Simulation summary

We ran RPBE on an ordered alloy with Re on 1 of 16 Mo sites in Mo (Im-3m) (neutral Mo15Re cell of symmetry Pm-3m, in tension along [100], other stresses relaxed) and found that its true tensile stress σ at ε = 1% is 3.63 GPa, its true tensile stress σ at ε = 2.5% is 8.77 GPa, its true tensile stress σ at ε = 5% is 16.0 GPa, its true tensile stress σ at ε = 7.5% is 21.3 GPa, its true tensile stress σ at ε = 10% is 25.0 GPa and its true tensile stress σ at ε = 11.2% is 26.0 GPa.
We ran r²SCAN on ordered Ga-for-W substitution (1 per 16 W sites) in W (#229) (charge-neutral W₁₅Ga cell with Pm-3m symmetry, uniaxial tensile loading along [100], all other stress components relaxed to zero) and found that its true tensile stress σ at ε = 15% is 25.8 GPa and its true tensile stress σ at ε = 17.5% is 24.8 GPa.